We ran r2SCAN on Ti5Mo4Zn in P4/mmm and found that its unscreened plasma energy of free electrons is 5.35 eV, its least unscreened plasma energy over polarisations is 3.55 eV, its lowest plasmon is 11.34 eV, its plasmonic quality −ε1/ε2 at 633 nm is 0.02, its sunlight absorbed by an opaque piece is 35 % and its daylight through a 10 nm film is 23 %.
We ran r²SCAN+rVV10 on lithium cadmium iodide (Li2CdI4) in I-4 and found that its mean Bader basin volume (Li) is 4.1 Å³, its mean Bader basin volume (Cd) is 23.0 Å³ and its mean Bader basin volume (I) is 54.4 Å³.
We ran r2SCAN on Ba5In2 in C2/c and found that its field gradient Vzz (In) is 3.44 ×10²¹ V/m², its field gradient's asymmetry (In) is 0.84, its quadrupole coupling size (In) is 64.2 MHz and its highest NQR line (In) is 10.1 MHz.
We ran r2SCAN on thorium platinum silicide (ThPtSi) in I41md and found that its colour CIELAB (L*) is 71, its colour CIELAB (a*) is -1, its colour CIELAB (b*) is 1 and its colour CIELAB (C*) is 2.
We ran r²SCAN+rVV10 on C12H12F5NO4Ti in P-1 and found that its quadrupole coupling size (Ti) is 28.9 MHz and its highest NQR line (Ti) is 5.94 MHz.
When potassium silver tantalum sulfide (K2AgTaS4) in Fddd is calculated with HSE06, the calculated band gap is 3.41 eV.
When AgNiSbS3 in P212121 is calculated with r2SCAN, the mean Bader charge (Ag) is 0.44 e, the mean Bader charge (Ni) is 0.56 e, the mean Bader charge (Sb) is 1.18 e and the mean Bader charge (S) is -0.73 e.
We ran r2SCAN on Ag2In2GeS6 in Cc and found that its electron density of states mass is 0.25 m_e, its effective density of conduction states at 300 K is 3.1e+18 per cm³, its distance to the next conduction band is 0.72 eV, its hole mass is 1.5 m_e, its hole density of states mass is 1.4 m_e and its effective density of valence states at 300 K is 4.4e+19 per cm³.
We ran r2SCAN on intermetallic Ca3MgAu3 in Cmcm and found that its permittivity at 633 nm (ε1) is -10 and its permittivity at 633 nm (ε2) is 9.5.
When barium rhodium gold phosphide (BaRhAuP) in P4/nmm is calculated with r2SCAN, the resistivity times mean free path along worst axis is 52.3 ×10⁻¹⁶ Ω m².
We ran r2SCAN on lanthanum iridium germanide (LaIrGe2) in Immm and found that its electrons per atom (filled shells, La 5d) is 2.2, its band centre from the Fermi level (filled shells, La 5d) is -2.79 eV, its electrons per atom (filled shells, La 4f) is 0.2, its band centre from the Fermi level (filled shells, La 4f) is -1.87 eV, its electrons per atom (filled shells, Ir 5d) is 8.0 and its band centre from the Fermi level (filled shells, Ir 5d) is -2.79 eV.
We ran r2SCAN on intermetallic Y2Mg3Ag2 in C2/m and found that its electrons per atom (filled shells, Y 4d) is 2.3, its band centre from the Fermi level (filled shells, Y 4d) is -1.59 eV, its electrons per atom (filled shells, Ag 4d) is 9.8 and its band centre from the Fermi level (filled shells, Ag 4d) is -5.51 eV.